Calculated properties

* InTi₃O₆ (R3): RPBE (remark: doubtful: it includes the strain energy of another functional's geometry) mixing energy relative to In₂O₃ and Ti₂O₃ in the R-3c structure 78.74 meV atom⁻¹